Computed values

[r2SCAN+rVV10] Zn3HgBaTe5 (P2_13): theoretical density = 6.26 g/cm^3, energy relative to competing phases = 65 meV per atom, cohesive energy = 2.77 eV/atom
[r2SCAN] InNiO3 (R3): theoretical density = 6.99 g/cm^3, cohesive energy = 4.51 eV/atom
[r2SCAN] Tc2Mo2Nb2Ti (I4/mmm): theoretical density = 9.30 g/cm^3, cohesive energy = 6.27 eV/atom, N(E_F) = 0.331 per eV per atom
[r2SCAN] GaSc5N5 (P4/mmm): theoretical density = 4.61 g/cm^3, cohesive energy = 6.11 eV/atom, N(E_F) = 0.224 per eV per atom